Simulation summary

| Formula | Space group | Case | Functional | Remark | Result |
|---|---|---|---|---|---|
| orthorhombic Ba$_4$O$_{15}$SrZr$_5$ | Cmmm | ε$_{biax}$ = +2.25% in the (001) plane, all other strains zero | PET-MAD-S 1.6 (machine-learned potential) | - | E(ε) − E(0) 16.64 meV atom⁻¹; mean in-plane stress (negative in compression) 7.600 GPa |
| monoclinic O$_9$Pb$_3$Ti$_2$Zr | Pm | +0.8% equibiaxial strain in (010) | SevenNet-l3i5+D3(BJ) (machine-learned potential) | - | E(ε) − E(0) 0.875 meV atom⁻¹; mean in-plane stress (negative in compression) 1.266 GPa |
| Sb4Se3SI4 | Pm | -2% uniaxial strain along [100] | DFT-LDA | doubtful: it includes the strain energy of another functional's geometry | E(ε) − E(0) -0.098 meV atom⁻¹ |
| Sb$_2$SeTe$_2$ | - | two-dimensional crystal, +2.4% in-plane biaxial strain | DFT-LDA | - | E(ε) − E(0) 9.179 meV atom⁻¹; average in-plane stress (tensile positive) 1.961 N/m |
| monoclinic GeNi$_2$Si$_3$Ti$_2$ | Pm | +2% [100] uniaxial strain | MACE-MPA-0 (machine-learned potential) | - | E(ε) − E(0) 2.118 meV atom⁻¹; longitudinal stress in uniaxial tension (+) or compression (−) 2.470 GPa |
| ScSbSe2Te | - | sheet, +0.5% biaxial strain in its plane | DFT (PBE) | - | E(ε) − E(0) 0.288 meV atom⁻¹; average in-plane stress (tensile positive) 0.432 N/m |
| Ga2PAs | P3m1 | +4.5% shear strain between [11-20] and [1-100] | GFN1-xTB (tight binding) | - | E(ε) − E(0) 5.120 meV atom⁻¹; shear stress 1.584 GPa |
| wurtzite-stannite Cu$_2$GeMnS$_4$ | - | sheared by +4.5% between the [001] and [100] axes | SevenNet-l3i5 (machine-learned potential) | - | E(ε) − E(0) 2.357 meV atom⁻¹; shear stress 0.872 GPa |